HfMg2O4 (C2/m)
functional: r2SCAN+U, scaled to measurement
energy of Mn²⁺'s emission from r2SCAN+U: 1.73 eV

Zn2GeSiN4 (P2_1)
functional: r2SCAN+U, scaled to measurement
energy of Mn²⁺'s emission from r2SCAN+U: 2.16 eV

Ca3GeSi2O9 (P-1)
functional: r2SCAN+U, scaled to measurement
energy of Mn²⁺'s emission from r2SCAN+U: 1.97 eV

alpha-AlCaF5
functional: r2SCAN+U, scaled to measurement
energy of Mn²⁺'s emission from r2SCAN+U: 2.37 eV

CdMgSe2 (Pna2_1)
functional: r2SCAN+U, scaled to measurement
energy of Mn²⁺'s emission from r2SCAN+U: 2.28 eV

CdMgSeS (P3m1)
functional: r2SCAN+U, scaled to measurement
energy of Mn²⁺'s emission from r2SCAN+U: 2.37 eV

Mg3O4H2 (P-3m1)
functional: r2SCAN+U, scaled to measurement
energy of Mn²⁺'s emission from r2SCAN+U: 1.72 eV

NaMgSO4F (C2/c)
functional: r2SCAN+U, scaled to measurement
energy of Mn²⁺'s emission from r2SCAN+U: 1.94 eV

KMgBO3 (P213)
functional: r2SCAN+U, scaled to measurement
energy of Mn²⁺'s emission from r2SCAN+U: 1.95 eV

Ca2Se3O8 (P-1)
functional: r2SCAN+U, scaled to measurement
energy of Mn²⁺'s emission from r2SCAN+U: 2.00 eV

CaI2 (P-3m1)
functional: r2SCAN+U, scaled to measurement
energy of Mn²⁺'s emission from r2SCAN+U: 1.96 eV

Al2CaS4 (Fddd)
functional: r2SCAN+U, scaled to measurement
energy of Mn²⁺'s emission from r2SCAN+U: 2.13 eV

Ta2TiZnO8 (P2)
functional: r2SCAN+U, scaled to measurement
energy of Mn²⁺'s emission from r2SCAN+U: 1.76 eV

α-CdSO4 (Pmn21)
functional: r2SCAN+U, scaled to measurement
energy of Mn²⁺'s emission from r2SCAN+U: 2.21 eV

ThCaBr6 (Pmma)
functional: r2SCAN+U, scaled to measurement
energy of Mn²⁺'s emission from r2SCAN+U: 1.87 eV

Mg3(PO4)2 (P-1)
functional: r2SCAN+U, scaled to measurement
energy of Mn²⁺'s emission from r2SCAN+U: 1.98 eV

Ca3Tl2Br8 (C2/m)
functional: r2SCAN+U, scaled to measurement
energy of Mn²⁺'s emission from r2SCAN+U: 1.98 eV

Mg2AgKF6 (P4/mmm)
functional: r2SCAN+U, scaled to measurement
energy of Mn²⁺'s emission from r2SCAN+U: 2.01 eV

CdMg4Se5 (Cmc2_1), ion: Mn2+
functional: r2SCAN+U, scaled to measurement
energy of Mn²⁺'s emission from r2SCAN+U: 2.39 eV